Simulation summary

When an O atom (bonded to 1 Ga and 3 Zn; 3.27 Å from the defect) at interstitial H (charge -1; as H on metal; nearest metals Zn at 1.6 Å, Zn at 1.7 Å, Ga at 2.5 Å, Zn at 2.9 Å and Zn at 2.9 Å) in amorphous Ga-Zn oxide (Ga:Zn = 1:2) is calculated with LAK on r2SCAN geometries (remark: such values missed their lab check; a learned potential made the glass; usually not the lowest form at this charge; includes a lasting rearrangement of the glass; the sign means little, as η is near 1), the nuclear quadrupole coupling constant C_Q of ¹⁷O is 1.92 MHz.
We ran rev-vdW-DF2 on the band of the W-C stretch of C bonded to three Mo, O and W (one mode per cell) at the reacting site after the step W(CO)6 → W(CO)5* + CO* on bare Mo(110) surface (A_cell = 1.1 nm²) (remark: such values missed their lab check in r2SCAN+rVV10; the product may have lower forms) and found that its vibrational frequency in the harmonic approximation is 381 cm⁻¹.
When V_O in amorphous In-W-O (In:W = 5:1 at. ratio) (site-averaged) is calculated with DD-PBE0 (remark: a learned potential made the glass; not checked against measurements; only 12 of 24 sites gave a value; in r2SCAN it would probably ionise first at most sites; a larger cell would probably lower r2SCAN's barrier at some sites), the lowest single-hop barrier, charge 0, vacancy moving is 1.47 eV.
We ran LAK ΔSCF on r2SCAN geometries on an In atom (neighbours O at 2.08, 2.17, 2.22, 2.34 and 2.36 Å; H at 1.83 Å; nearest metal Zn at 2.91 Å; 1.83 Å from the defect) at interstitial H (charge -1; as H on metal; nearest metals In at 1.8 Å, In at 1.9 Å, Zn at 2.9 Å, Zn at 3.0 Å and Zn at 3.2 Å) in amorphous indium-zinc oxide (1:1 In:Zn) (remark: not checked against measurements; a learned potential made the glass; usually not the lowest form at this charge; without the cell's charged background, about 0.2 eV higher per unit of positive charge) and found that its In 3d core-level shift (CLS) from the mean In binding energy in the pristine film is -0.24 eV.
When an O atom (bonded to 2 Ga and 1 Zn; 3.43 Å from the defect) at interstitial H (charge +1; as a hydroxyl; nearest metals Ga at 2.4 Å, Zn at 2.4 Å, Ga at 2.6 Å, Ga at 3.1 Å and Ga at 3.3 Å) in amorphous gallium-zinc oxide (2:1 Ga:Zn) is calculated with DFT (r2SCAN) (remark: not checked against measurements; a learned potential made the glass; without the cell's charged background, about 0.2 eV higher per unit of positive charge; with the core hole its sign may differ), the initial-state contribution to the O 1s binding energy shift from the average over O atoms in the defect-free film is 0.30 eV and the O 1s BE shift (initial state only, same atom, defective minus pristine) is 0.02 eV.
When the reaction O-H* + GeBr4 → O-GeBr3* + HBr (first ligand exchange) on hydroxylated m-HfO2(-111) (2.3 terminal OH nm⁻², 2.3 bridging OH nm⁻²) (lateral cell size 1.31 nm²) is calculated with transition-state theory on rev-vdW-DF2//r2SCAN+rVV10 (remark: r2SCAN+rVV10 missed its lab check on barriers; other bonds change too; the products lie above the transition state), the log10 of the number of barrier crossings per second per free site from the gas at 1 Torr and 200 °C is 3.8, the log10 of the number of barrier crossings per second per free site from the gas at 1 Torr and 300 °C is 3.2, the log10 of the number of barrier crossings per second per free site from the gas at 1 Torr and 400 °C is 2.8, the log10 of the rate constant of crossing the barrier from an intermediate in s⁻¹, 100 °C is 5.0, the log10 of the rate constant of crossing the barrier from an intermediate in s⁻¹, 200 °C is 6.9 and the log10 of the rate constant of crossing the barrier from an intermediate in s⁻¹, 300 °C is 8.1.
We ran rev-vdW-DF2 on a bilayer of SnSSe (S-Sn-Se from the bottom) on HfSe2 in AbC AcB stacking (sites lettered from the bottom, anions in capitals, strained to a common lattice) (remark: not checked against measurements; rough, as the gap is nearly or fully closed; sensitive to the choice of valence shells) and found that its interlayer gap Δz between the interfacial atomic planes is 2.978 Å.
We ran r2SCAN on HSE06 geometries on a Nb substitutional on Zr adjacent to a Cl substitutional on O in monoclinic ZrO2 (P21/c, No. 14) (charge +1, spin 1/2, on the O site with 3 Zr at a mean 2.09 Å, about C1 symmetry, nucleus: Zr with 7 O at 2.05 to 2.26 Å, 3.48 Å from the atom with the most spin) (remark: hardly checked against measurements for such a metal; the isotropic part is numerically unsure by about 3 MHz; the isotropic part lacks core polarization; in a test radical the isotropic part was over 25% off the all-electron value) and found that its isotropic hyperfine parameter a for zirconium-91 is -6.61 MHz.
When the band of the antisymmetric Hf-Cl stretch of Cl bonded to Hf (2 modes per cell) at the reacting site after the step O-H* + HfCl4 → O-HfCl3* + HCl on β-Si3N4(0001) with OH and NH coverages of 6.0 and 6.0 nm⁻² (A_cell = 1.5 nm²) is calculated with rev-vdW-DF2 (remark: such values missed their lab check in r2SCAN+rVV10; the product may have lower forms; less sure, as it couples to atoms that were held), the harmonic freq. (intensity-weighted avg.) is 386 cm⁻¹.
We ran optB86b-vdW on r2SCAN geometries on a Cr substitutional on Pt in PtAl2 (Fm-3m, No. 225) (remark: not checked against measurements) and found that its Cr impurity formation energy, referenced to bulk Cr and bulk Pt is 4.17 eV.
When amorphous Zr3Al (melt-quenched, atoms at rest) is calculated with PBEsol + Kubo-Greenwood (remark: the same calculation in r2SCAN missed its lab check on glasses; a learned potential made the glass), the ρ0 is 146 μΩ cm.
We ran optB88-vdW//rev-vdW-DF2 on CoCl2* → CoCl* + Cl* on Al/Co-terminated CoAl(110) with 6.6 Cl per nm² already adsorbed (lateral cell area: 0.91 nm²) (remark: the same calculation in rev-vdW-DF2 missed its lab check on clean surfaces' barriers; the saddle has no imaginary mode on a rigid slab) and found that its forward activation barrier from the adsorbed reactant is 0.53 eV, its reverse activation energy relative to the separately adsorbed products is 0.33 eV and its energy of the activated complex relative to the reactant in the gas phase is -1.48 eV.
When gaseous CoCl2(C2H4) (name: dichloro(ethylene)cobalt) is calculated with binary-encounter-Bethe (BEB) theory on G0W0 levels//ωB97X-D3(BJ) (remark: not checked against measurements), the total electron ionization cross section at 100 eV is 14.7 Å², the total electron ionization cross section at 200 eV is 12.2 Å², the total electron ionization cross section at 500 eV is 7.49 Å² and the total electron ionization cross section at 1000 eV is 4.64 Å².
When CO2 on Si(111) terminated by one Cl atom per surface Si atom (undissociated, 0.87 molecules/nm²) is calculated with HSE06-D3//r2SCAN+rVV10 (remark: not checked against measurements), the adsorption energy, defined as E(adsorbate/surface) − E(surface) − E(free adsorbate) is -0.13 eV.
When an additional atom of lutetium in Al2Lu (Fd-3m, No. 227) (having replaced one Al by kick-out, that Al pushed off its site) is calculated with r2SCAN + dilute-defect thermodynamics (remark: not checked against measurements; may not be converged with the cell's size), the E_f,eff (low T, stoichiometric composition) is 5.07 eV.
We ran r2SCAN+rVV10//rev-vdW-DF2 on the reaction Rh(acac)(CO)2* → Rh(CH3C(O)CHC(CH2)O)(CO)2* + H* on Rh(100) (acac: acetylacetonate) (remark: this method puts whole depositions too far uphill) and found that its reaction energy relative to isolated adsorbed species, without coadsorbate interactions is -0.26 eV.
When the first intermediate on the water route, promoted by NH3, for aqueous cleavage of the Ge–Si bond of Ge(SiH3)2(OH)–SiH3 (cluster model of SiGe) (3 further explicit waters, etchant at 1 mol/L, associative path; at this point: adduct) is calculated with ωB97M-V/SMD//B3LYP-D4, the WBI of the Ge–Si bond to the leaving group is 0.97, the IAO charge on the central Ge atom is 0.32 e and the intrinsic atomic orbital (IAO) charge of the departing silicon is 0.43 e.
When substitutional Mg adjacent to substitutional Al in cubic diamond (C) (charge +1, spin 1, about C3v symmetry, nucleus: C with 4 C at 1.49 to 1.55 Å, 1.49 Å from the atom with the most spin, mean of 3 alike) is calculated with hybrid DFT (HSE06), the ¹³C Fermi contact term a is -8.16 MHz, the b(¹³C) (where A∥ = a + 2b) is 0.77 MHz, the integrated spin magnetization in the atom's Voronoi volume is -0.003 electrons, the spin-up minus spin-down s occupation in the atom's PAW sphere is -0.002 electrons and the site-projected net spin of p character (PAW sphere) is -0.007 electrons.
When a Zn atom (bonded to 3 O; to 4 O without the defect; 2.44 Å from the defect) at an O vacancy (charge 0; the missing O was bonded to 2 Ga and 2 Zn; nearest metals Ga at 1.2 Å, Ga at 1.6 Å, Zn at 2.4 Å, Zn at 2.4 Å and Zn at 3.4 Å) in amorphous gallium-zinc oxide (1:1 Ga:Zn) is calculated with DFT (r2SCAN) (remark: not checked against measurements; a learned potential made the glass; with the core hole its sign may differ), the initial-state contribution to the Zn 1s binding energy shift from the average over Zn atoms in the defect-free film is 0.90 eV and the Zn 1s BE shift (initial state only, same atom, defective minus pristine) is 0.66 eV.
We ran PBEsol ΔSCF on r2SCAN+rVV10 geometries on a Mo atom (bonded to 6 C, and to Pd of the surface) of intact adsorbed Mo(CO)6 on bare Pd(111) (coverage 0.95 per nm²) (remark: not checked against measurements; at best metastable, as a reacted form is lower; less sure for a transition metal in a compound) and found that its Mo 3d5/2 core-level shift vs. Mo bonded to 6 C in gaseous molybdenum hexacarbonyl (adsorbate-free surface work function added) is -1.61 eV.
We ran r2SCAN with a full core hole on an O atom (neighbours Ga at 1.81 Å (which has 4 O), Ga at 1.86 Å (4 O), In at 2.12 Å (6 O); 2.06 Å from the defect) at an O vacancy (charge +2; the missing O was bonded to 1 In and 2 Ga; nearest metals Ga at 2.3 Å, Ga at 2.4 Å, In at 2.6 Å, Zn at 2.8 Å and Ga at 3.1 Å) in amorphous mixed oxide of indium, gallium and zinc in the atomic proportions 2:3:1 (convolved with a 1 eV broadening function, energies calibrated on the observed peak of ZnO) (remark: such values missed their lab check; a learned potential made the glass; includes a lasting rearrangement of the glass) and found that its O K-edge XANES onset energy at σ = 0.25 Mb is 532.92 eV, its O K-edge XAS centroid (528–548 eV) is 538.82 eV, its energy position of peak 1 of 3 in the O K-edge X-ray absorption near-edge structure is 534.5 eV, its energy of the 2nd of 3 maxima in the oxygen K-edge X-ray absorption spectrum is 540.0 eV and its position of the 3rd of 3 oxygen K-edge X-ray absorption peaks is 544.2 eV.
We ran hybrid DFT (HSE06) on Rh on W's site in WO3 (P21/c) (remark: a charge may not be stable) and found that its zero-phonon line (ZPL) for hole capture at q = -2 is 1.74 eV, its reorganisation energy λ for hole capture by a centre of charge -2 is 0.77 eV, its average phonon energy for hole capture in charge state -2 is 83 meV, its Huang–Rhys factor S (lower bound, hole capture, q = -2) is 9.3, its classical barrier ΔEb for non-radiative hole capture in the -2 charge state is 0.30 eV and its PL band maximum ħω_max for radiative capture of a VBM hole in charge state -2 is 0.97 eV.
We ran r2SCAN on HSE06 geometries on an Au substitutional on Si in 3C-SiC (F-43m, No. 216) (3C polytype, charge +1, spin 1, about C1 symmetry, nucleus: C with 4 Si at 1.88 to 1.89 Å, 2.92 Å from the atom with the most spin, mean of 3 alike) (remark: the ground state is unsure; in a test radical the isotropic part was over 25% off the all-electron value) and found that its ¹³C Fermi contact term a is 8.28 MHz and its b(¹³C) (where A∥ = a + 2b) is 2.08 MHz.
When a W substitutional on Hf adjacent to a Si substitutional on Hf in HfZrO4 (Pc, No. 7) (polar orthorhombic phase, Hf and Zr in alternate (001) planes, charge -1, spin 3/2, about C1 symmetry, nucleus: Hf with 7 O at 2.04 to 2.31 Å, 3.44 Å from the atom with the most spin) is calculated with DD-PBE0 on HSE06 geometries, the integrated spin magnetization in the atom's Voronoi volume is 0.007 electrons.
We ran HSE06 on r2SCAN+rVV10 geometries on polar o-HfO2 with 6.25% of the cations replaced by In and 1.56% of the O sites left vacant as compensation (epitaxial constraint: polar phase (111), biaxial strain 0%, orientation of lowest energy for this phase, 1 SQS, Hf30In2O63) (remark: not checked against measurements) and found that its energy relative to the polar orthorhombic Pca2_1 film is 0.0 meV per formula unit.
When the reactant complex of the gas-phase abstraction Sc(Me-amd)3 + OH → Sc(CH3NC(CH2)NCH3)(Me-amd)2 + H2O (doublet; Me-amd: N,N'-dimethylacetamidinate) is calculated with PW6B95-D3(BJ)//ωB97X-D3(BJ) (remark: not checked against measurements), the H_rel (298 K, separated reactants as zero) is -146.4 kJ mol⁻¹.
When As on Al's site in wurtzite AlN (P63mc) (net spin 0 μB at charge 0 and 1 μB at charge -1) is calculated with hybrid DFT (HSE06) (remark: one charge is never the lowest (negative U); the carrier changes its orbital on the way; from an extrapolated curve; such barriers missed their lab check, and real ones can be far lower), the classical barrier to electron trapping by the defect in charge state 0, from configuration-coordinate curves is 0.07 eV.
We ran DFT (r2SCAN) on an excess Ga atom in non-crystalline Ti35Al15N50 (atom relaxed after insertion at the largest voids, unweighted mean over sites) (remark: a learned potential made the glass) and found that its QB(Ga) at the TS of the lowest-Ea hop is 0.29 e, its Bader volume of Ga at the transition state of the easiest hop is 15.8 Å^3, its magnetic moment of Ga at the saddle point of the jump with the lowest migration barrier is 0 μB and its Ga nearest-neighbor distance in the transition state of the easiest hop is 2.02 Å.
When the Ag(001)/P4mm-KNbO3(001)/Ag(001) junction in short circuit (17 cation planes thick, ending in NbO2, fcc Ag strained to fit the film, started as one domain, polarity named as it started, planes counted from the interface that the polarization points away from) is calculated with r2SCAN+rVV10 (remark: not checked against measurements; the film split into two opposed domains, so its polarization and field are only means), the average Bader charge of the cations in cation plane 7 is 2.82 e, the average Bader charge of the cations in cation plane 8 is 0.83 e, the average Bader charge of the cations in cation plane 9 is 2.80 e, the average Bader charge of the cations in cation plane 10 is 0.83 e, the average Bader charge of the cations in cation plane 11 is 2.80 e and the average Bader charge of the cations in cation plane 12 is 0.83 e.
When the gas-phase reaction of RhCl3 with (CH3)2NNH2 to form Rh(CH3N(CH3)NH)Cl2 by proton transfer and HCl elimination is calculated with PBE0-D3(BJ)//ωB97X-D3(BJ) (remark: the same calculation in ωB97M-V missed its lab check on transition metals' reaction enthalpies; a ground state's spin is unsure), the ΔH_rxn at 298 K is -108.7 kJ mol⁻¹.
When a Bi substitutional on Zn in ZnO (net magnetization 1 μB (q = +2), 0 μB (q = +1)) is calculated with HSE06 + one-dimensional multiphonon theory (remark: other routes probably dominate; depends on where the coupling is taken; such values missed their lab check badly, and real capture can be far faster), the hole capture cross-section σp at 300 K via direct multiphonon emission, defect charge q = +1 before capture is 2.4e-20 cm², the hole capture cross-section σp at 150 K via direct multiphonon emission, defect charge q = +1 before capture is 3.1e-21 cm², the hole capture cross-section σp at 450 K via direct multiphonon emission, defect charge q = +1 before capture is 6e-20 cm², the hole capture coefficient Cp at 300 K by direct multiphonon capture, initial charge state +1 is 2.2e-13 cm³/s and the Ea of the hole-capture cross-section σp(T) around 300 K (initial charge state q = +1) is 0.07 eV.
We ran a mean-field microkinetic model on optB88-vdW//rev-vdW-DF2 (worse than guessing on published processes) on thermal ALD of NiSi on Ni/Si-terminated NiSi(111) from Ni(EtCp)2, then SiH2I2 (doses: 10 Pa for 2 s then 100 Pa for 10 s, with 5 s purges) (remark: this model missed its lab check; growth from the precursor alone may be false; the model has no sink for the precursor's carbon, so any that stays limits growth; some by-products' volatility is assumed; no growth of NiSi; that may be false, as this functional puts deposition too far uphill; not yet steady) and found that its net Ni GPC at 100 °C is 0.022 atoms/nm² and its net Si GPC at 100 °C is 0.021 atoms/nm².